{"compound": "Ag2NiGeS4", "space_group": "P1", "method": "DFT-r2SCAN", "highest NQR transition frequency for Ge [MHz]": 0.578}
{"compound": "Ag2ZnSiO4", "space_group": "Pc", "method": "GW (G₀W₀@r²SCAN)", "calculated smallest valence-to-conduction band separation at the same k-point [eV]": 3.03, "calculated energy gap including spin-orbit interaction [eV]": 2.87, "calculated lowest direct bandgap including spin-orbit interaction [eV]": 2.98}